Calculations on a Zn atom (bonded to 4 O; 3.04 Å from the defect) at interstitial H (charge +1; as a hydroxyl; nearest metals Ga at 2.4 Å, Ga at 2.5 Å, Ga at 2.5 Å, Zn at 3.0 Å and Ga at 3.1 Å) in a-GaZnO (Ga:Zn = 5:1) with r2SCAN meta-GGA (remark: not checked against measurements; a learned potential made the glass; without the cell's charged background, about 0.2 eV higher per unit of positive charge; with the core hole its sign may differ) yield a Zn 1s BE shift (initial state only) vs. mean Zn BE of the defect-free film of 0.54 eV and an initial-state ΔBE(Zn 1s) vs. the same atom without the defect of 0.19 eV. With rev-vdW-DF2, we obtain for the reaction Al(C2H5)2(hfac)* → Al(C2H5)(hfac)* + C2H5* on Al/Cu-terminated η2-CuAl(001) (axes b < c < a) (hfac: hexafluoroacetylacetonate) (remark: this method missed its lab check) an intrinsic activation energy of the surface step, from the adsorbed reactant of 0.53 eV and a saddle-point energy with respect to the gaseous reactant of -2.34 eV.